Simulation summary

We ran r²SCAN+rVV10 on the band of the O-H stretch of weakly hydrogen-bonded OH bonded to Si (one mode per cell) at the reacting site before the step Ge-O-H* + Hf(NMe2)4 → Ge-O-Hf(NMe2)3* + HNMe2 (earlier: GeCl4 binds at O-H and loses Cl as HCl, then H2O replaces the grafted group's Cl with OH, releasing HCl (three times)) on α-cristobalite SiO2(101) with a single-silanol density of 4.9 nm⁻² (cell area 1.6 nm²) (remark: not checked against measurements) and found that its infrared intensity (per cell, field normal to the surface) is 2.8 km/mol.